Compound & Case & Method & Remark & Quadrupole coupling C_Q of ¹⁷O [MHz] \\
\hline
amorphous In-Ga-Zn-O (In:Ga:Zn = 4:2:3) & O atom (bonded to 2 In, 1 Ga and 1 Zn; 3.75 Å from the defect) at interstitial H (charge -1; as H on metal; nearest metals In at 1.8 Å, Zn at 1.8 Å, Ga at 2.8 Å, In at 2.9 Å and Zn at 3.0 Å) & LAK on r2SCAN geometries & such values missed their lab check; a learned potential made the glass; usually not the lowest form at this charge & 2.28 \\